LDA run on Hf2ZrS3Te3 (space group P3m1) finished: average DOS within approximately ±0.2 eV of the Fermi level = 0.266 states/eV per atom
MACE-MPA-0 (machine-learned potential) run on wolframite-type ScNbO4 (space group P2/c) finished: VRH shear modulus G = 61.46 GPa, Hill Young's modulus EH = 163.0 GPa, νH = 0.326, polycrystalline longitudinal sound velocity = 7.174 km/s, aggregate shear-wave velocity VS = 3.643 km/s, Debye temperature from elastic constants = 530.0 K